First-principles data

Compound & Space group & System & Method & Result & observed \\
\hline
Y2AuZnSi2 & P-6m2 & - & HSE06 & minimum optical phonon frequency ω_min at the Γ point (imaginary modes negative) 77.29 cm-1 & - \\
CuGa3P2Te2 & P-4m2 & - & r2SCAN & minimum optical phonon frequency ω_min at the Γ point (imaginary modes negative) 50.85 cm-1; average κL at 300 K 12.29 W/(m K); lattice thermal conductivity perpendicular to the c axis at 300 K 14.67 W/(m K); lattice thermal conductivity κL along c at 300 K 7.528 W/(m K); κl,avg (300 K, no isotope scattering) 12.73 W/(m K) & - \\
In5As4Sb & Imm2 & - & GFN1-xTB (tight binding) & minimum optical phonon frequency ω_min at the Γ point (imaginary modes negative) -30.45 cm-1 & - \\
MoO3 & P63 & +2.4% biaxial strain in the (10-10) plane, other dimensions held & PBEsol & minimum optical phonon frequency ω_min at the Γ point (imaginary modes negative) 144.2 cm-1; ⟨ε∞⟩ 6.088; orientationally averaged refractive index in the long-wavelength limit 2.467 & unstrained MoO3 (Pnma): electronic permittivity 5 (300 K, average over directions), refractive index 2.3 \\
Ag2CdSiSSe3 & Cm & -1% biaxial strain in the (001) plane & PBEsol & minimum optical phonon frequency ω_min at the Γ point (imaginary modes negative) 28.61 cm-1 & - \\
La5YAu4In2 & I4mm & - & PET-OMat-S (machine-learned potential) & minimum optical phonon frequency ω_min at the Γ point (imaginary modes negative) 26.56 cm-1 & - \\
wurtzite BP & - & -3.6% axial strain in the [0001] direction & LDA & minimum optical phonon frequency ω_min at the Γ point (imaginary modes negative) 198.5 cm-1; ⟨ε∞⟩ 9.155; orientationally averaged refractive index in the long-wavelength limit 3.026; birefringence (ne − no) 0.026 & unstrained BP (F-43m): electronic permittivity 7.8 (300 K), refractive index 3.1 (at 589 nm) \\
PoAlGaSe4 & I-4 & - & r2SCAN & minimum optical phonon frequency ω_min at the Γ point (imaginary modes negative) 79.43 cm-1; ⟨ε∞⟩ 7.638; orientationally averaged refractive index in the long-wavelength limit 2.764; birefringence (ne − no) -0.459 & - \\
BaAu2GaGe & I-4m2 & -2.25% biaxial strain in the (110) plane & PBEsol & minimum optical phonon frequency ω_min at the Γ point (imaginary modes negative) 56.13 cm-1 & - \\
AuIn3As2Te2 & P-4m2 & - & PET-OMat-S (machine-learned potential) & minimum optical phonon frequency ω_min at the Γ point (imaginary modes negative) 24.31 cm-1 & - \\
MgPbSn2Te4 & P2/m & ε_biax = +3% in the (001) plane & PBEsol & minimum optical phonon frequency ω_min at the Γ point (imaginary modes negative) 27.79 cm-1 & - \\
Nb2Cr3Co & R-3m & - & HSE06 & minimum optical phonon frequency ω_min at the Γ point (imaginary modes negative) 157.0 cm-1 & - \\